Calculated properties

monoclinic InGaZnO₄ (P2/m), vacancy-W pair (V_Ga–W_In), with its cations ordered, in its lowest form at each charge
functional: HSE06 hybrid DFT
remark: the supercell may bias an open shell's anisotropy; not checked against measurements
lowest principal value of the elastic dipole (positive if it expands the crystal) (charge +2, Fermi level at the valence band top): -0.3 eV
middle principal value of the elastic dipole (positive if it expands the crystal) (charge +2, Fermi level at the valence band top): 3.6 eV
highest principal value of the elastic dipole (positive if it expands the crystal) (charge +2, Fermi level at the valence band top): 12.3 eV

an O vacancy with added H near the interface of amorphous Al2O3 on amorphous In3GaZn2O8, 1.3 Å into the amorphous In3GaZn2O8 from interface 1
functional: TASK
remark: one site in one model; a metastable level in HSE06; the passivant doesn't stay bonded at the defect; the same calculation in HSE06 missed its lab check
transition level above valence band of amorphous In3GaZn2O8 (+2/+1): 1.06 eV

OH-terminated amorphous TiO₂ (4.1 OH nm⁻²), reaction MoCl5 → MoCl4* + Cl* at a full inhibitor layer of butanethiol (bound by BuSH + OH* → C4H9S* + H2O; 2.7 per nm²), 1.46 nm² cell, gas at 10 Pa
functional: transition-state theory on optB88-vdW//r2SCAN+rVV10
remark: not checked against measurements; from a constrained structure, not a true saddle; one patch of a glass that a learned potential made; the product can fall back, so it assumes a further step that takes 1 s; with estimated vibrations
log10 of the net rate per site in s⁻¹, ignoring competing reactions (250 °C): -6.8
log10 of the net rate per site in s⁻¹, ignoring competing reactions (400 °C): -7.7
log10 of the net rate per site in s⁻¹, ignoring competing reactions (550 °C): -8.8

zinc blende BP (F4̄3m), B-site Ni
functional: r2SCAN with HSE06 band edges
remark: less sure for a partly filled d or f shell; a charge may not be stable; this method missed its lab check
transition level above valence band (-1/-2): 1.94 eV
transition level below conduction band (-1/-2): 0.02 eV

A-La₂O₃, vacancy on the O sublattice, on the O site with 6 La neighbours at a mean 2.73 Å, net spin 1 μB at charge +1 and 0 μB at charge 0
functional: HISS
remark: such values missed their lab check
vertical emission energy if radiative (electron capture at charge +1): 0.52 eV
vertical photoionization energy (electron release from charge 0): 1.88 eV

HCl on the fluorinated β-Ga₂O₃(010) surface carrying 2.9 terminal and 8.7 bridging F atoms per nm², coverage 0.73 per nm², intact
functional: RPA+rSE@PBEsol//r2SCAN+rVV10
remark: not checked against measurements; partly dissociated, with a bond stretched by over 18%; the surface is metastable, as it has a lower form
adsorption energy (negative if bound): -0.79 eV

am-In₂O₃, O atom (bonded to 3 In; 2.91 Å from the defect) at an O vacancy (charge +2; the missing O was bonded to 4 In; nearest metals In at 2.2 Å, In at 2.4 Å, In at 2.4 Å, In at 2.7 Å and In at 4.0 Å)
functional: r2SCAN meta-GGA
remark: not checked against measurements; a learned potential made the glass; without the cell's charged background, about 0.2 eV higher per unit of positive charge; with the core hole its sign may differ
initial-state O 1s binding-energy shift (relative to its element's mean in the defect-free film): -0.06 eV
initial-state O 1s binding-energy shift (relative to the same atom without the defect): 0.20 eV

bare Ir(111), surface Ir atom (bonded to 9 Ir, and to N of the adsorbate; 0.3 Å above the adsorbate-free surface's top heavy atom) beside reacted NF3 (split into FN (on Ir) and 2 × F (on Ir)), coverage 0.98 per nm²
functional: PBEsol ΔSCF on r2SCAN+rVV10 geometries
remark: its lab check passed, but had no case like this; other products may be lower
core-level Ir 4f7/2 binding energy (from the Fermi level, calibrated to one measured line): 61.19 eV
core-level Ir 4f7/2 binding-energy shift (relative to the substrate's own line): 0.38 eV

pristine (100) facet of Cu, ordered monolayer of the amine C8H19N (R-NH2 → RNH2*, R = octyl)
functional: rev-vdW-DF2
remark: not checked against measurements; a small difference, which magnifies errors; at one density or more, not every molecule is bonded to the surface
reaction energy per added molecule (on going from 3.94 to 4.51 per nm², negative if favourable): -0.9 eV
reaction energy per added molecule (on going from 4.51 to 5.26 per nm², negative if favourable): -0.9 eV

wurtzite AlN (P63mc), As on N's site, charge +1, spin 1/2, about C3v symmetry, nucleus: Al with 3 N at 1.85 to 1.86 Å and 1 As at 2.47 Å, 2.47 Å from the atom with the most spin
functional: HSE06 hybrid DFT
quadrupole coupling eQVzz/h of ²⁷Al: 18.9 MHz
field-gradient asymmetry η: 0.00
net spin on the atom (in its Voronoi cell): 0.078 electrons
net s spin on the atom (in its PAW sphere): -0.003 electrons
net p spin on the atom (in its PAW sphere): 0.015 electrons
net d spin on the atom (in its PAW sphere): 0.016 electrons

reaction H2* → 2 H* on Ru(0001) precovered with 1.3 dmpd per nm², 1.59 nm² cell, dmpd: 2,4-dimethylpentadienyl
functional: harmonic transition-state theory on rev-vdW-DF2
remark: this method missed its lab check on clean surfaces' barriers
log10 of the forward rate constant in s⁻¹ (200 °C): 12.0
log10 of the forward rate constant in s⁻¹ (300 °C): 12.2
log10 of the forward rate constant in s⁻¹ (400 °C): 12.3
log10 of the backward rate constant in s⁻¹ (300 °C, per site at unit coverages): 7.7
log10 of the reaction probability per collision from the gas (300 °C, if the layer doesn't block it): 0.0

N substituting for one Si atom at a depth of 2.6 Å in Si-terminated RhSi(011) (MnP structure), axes b < a < c, N relaxes off the site
functional: BEEF-vdW on rescaled rev-vdW-DF2 geometries
remark: the same calculation in rev-vdW-DF2 missed its lab check on pure metals; a whole plane shifted sideways, so it may depend on the slab's size
substitution energy (N taken from gaseous NH3 minus 3/2 H2, Si returned to solid Si): 4.69 eV
segregation energy (from the like site 4.2 Å deep, negative if this site is favored): 0.15 eV

free pair of neutral germanium atoms, lowest electronic state found, spin-unrestricted
functional: scalar-relativistic r2SCAN
net number of unpaired spins (0.6 Å apart): 0.00
net number of unpaired spins (0.7 Å apart): 2
net number of unpaired spins (0.8 Å apart): 0.00
net number of unpaired spins (0.9 Å apart): 0.00
net number of unpaired spins (1 Å apart): 0.00
net number of unpaired spins (1.1 Å apart): 0.00

wurtzite GaN co-doped with Mg (8.33% of cation sites) and Ge (8.33% of cation sites), stress-free, one quasi-random Ga40Mg4Ge4N48 cell
functional: r2SCAN+rVV10
mean Born effective charge of Ga (perpendicular to c): 2.64 e
mean Born effective charge of Ga (along c): 2.77 e
mean Born effective charge of Mg (perpendicular to c): 1.85 e
mean Born effective charge of Mg (along c): 2.00 e
mean Born effective charge of Ge (perpendicular to c): 3.12 e
mean Born effective charge of Ge (along c): 3.12 e

substitutional As at the Co site 0.1 Å below the Co/Si-terminated CoSi(100) surface
functional: RPBE on rescaled rev-vdW-DF2 geometries
remark: the same calculation in rev-vdW-DF2 missed its lab check on pure metals; metastable, as the impurity lies lower away from the site
segregation energy (from the like site 4.3 Å deep, negative if this site is favored): -3.91 eV

amorphous InGaZnO_x (In/Ga/Zn molar ratio 1/2/1), In atom (neighbours O at 2.19, 2.19, 2.22, 2.25 and 2.31 Å; H at 1.75 Å; nearest metal Zn at 2.94 Å; 1.75 Å from the defect) at interstitial H (charge -1; as H on metal; nearest metals In at 1.8 Å, Ga at 2.2 Å, Ga at 2.7 Å, Zn at 3.1 Å and In at 3.1 Å)
functional: HSE06 ΔSCF on r2SCAN geometries
remark: not checked against measurements; a learned potential made the glass; usually not the lowest form at this charge; without the cell's charged background, about 0.2 eV higher per unit of positive charge
core-level In 3d binding-energy shift (relative to its element's mean in the defect-free film): -0.24 eV

bcc Mo(110) / MnP-type NiSi(010) junction, listed from the bottom up, matched at 12:3 surface cells, strained by up to 1%, each crystal's close-packed rows turned from the last one's by 22°
functional: r2SCAN meta-GGA
remark: this method missed its lab check; an idealized interface
work of adhesion (between the lower Mo and the upper NiSi): 3.95 J/m²

amorphous Si₂N₂O slab bearing NH₂ (1.7 nm⁻²), OH (3.4 nm⁻²) and NH (3.4 nm⁻²), reaction GeH4 → GeH3* + H* (with the H going to the surface's N or O, opening one of the surface's Si-N bonds), 1.18 nm² cell, gas at 10 Pa
functional: transition-state theory on r2SCAN+rVV10
remark: this method missed its lab check on sticking probabilities; an unconfirmed saddle; its edge-sharing tetrahedra may be unusually reactive; one patch of a glass that a learned potential made; the slab has a lower form; with estimated vibrations
log10 of the prefactor of the reaction from the adsorbed state in s⁻¹ (250 °C): 11.1
log10 of the rate constant of the reaction from the adsorbed state in s⁻¹ (250 °C): -5.5

α-Ge, vanadium hopping between interstitial positions, path: the lowest for long-range travel, charge +1
functional: r2SCAN meta-GGA
remark: this method missed its lab check
lowest principal value of the saddle's elastic dipole less the ground state's orientation average (positive if it expands the crystal): 2.8 eV
middle principal value of the saddle's elastic dipole less the ground state's orientation average (positive if it expands the crystal): 4.1 eV
highest principal value of the saddle's elastic dipole less the ground state's orientation average (positive if it expands the crystal): 5.0 eV

β-Si3N4(0001) with 6.0 NH2 and 6.0 NH per nm², reaction N-H* + N-SiH2(NEt2)* → (N)2SiH2* + HNEt2 (later ligand exchange; following N-H* + SiH2(NEt2)2 → N-SiH2(NEt2)* + HNEt2; the grafted Si is bonded to one NH of the surface), 1.50 nm² cell
functional: r2SCAN+rVV10
lower bound on the transition state's imaginary frequency: 63 cm-1

isolated neutral He–Cs diatomic system, lowest electronic state found, the interaction energy over the bare nuclei's repulsion
functional: scalar-relativistic r2SCAN
remark: not checked against measurements
screening function (2.4 Å apart): 0.000619
screening function (2.6 Å apart): 0.000393
screening function (2.8 Å apart): 0.000273
screening function (3 Å apart): 0.000207
screening function (3.25 Å apart): 0.000161
screening function (3.5 Å apart): 0.000131

the gas-phase dissociative electron attachment e⁻ + Zn(OtBu)2 → Zn(OtBu)⁻ + OtBu
functional: B2GP-PLYP-D3(BJ)//ωB97X-D3(BJ)
remark: not checked against measurements
thermochemical threshold energy at 0 K: 2.13 eV

gaseous CrO2H2, name: dihydridodioxochromium
functional: binary-encounter-Bethe (BEB) theory on Hartree-Fock orbitals with an ωB97M-V threshold
remark: not checked against measurements; its ionization threshold is unsure; Hartree-Fock's electronic state may differ from DFT's
total electron-impact ionization cross section at 200 eV: 5.50 Å²
total electron-impact ionization cross section at 500 eV: 3.52 Å²
total electron-impact ionization cross section at 1000 eV: 2.22 Å²

wurtzite AlN:Be (12.5% of cation sites) with compensating N vacancies (4.17% of N sites), stress-free, one quasi-random Al42Be6N46 cell, single domain
functional: DFT-LDA
remark: not checked against measurements
piezoelectric constant e33: 1.58 C/m²
piezoelectric constant e31: -0.62 C/m²
piezoelectric constant e15: -0.32 C/m²
piezoelectric constant e31,f of a clamped film: -1.13 C/m²